We ran r2SCAN+rVV10 on triethylaluminium adsorbed on a full inhibitor layer of aniline (bound by aniline → C6H6N* + ½ H2; 2.6 per nm²), less one molecule per cell, on bare molybdenum(110) (cell footprint 1.54 nm²) and found that its d(C_ads–Mo_surf), shortest is 2.58 Å, its d(Al_ads–Mo_surf), shortest is 2.80 Å, its height of the precursor Al atom above the topmost heavy atom of the undisturbed layer is -0.1 Å and its q_Bader of the adsorbed molecule is -0.34 e.